[HISS] ordered Si0.5Ge0.5O2 in I-4, No. 82 (remark: doubtful: it includes the strain energy of another functional's geometry): mixing enthalpy with respect to I-42d SiO2 and I-42d GeO2 = 7.906 meV per atom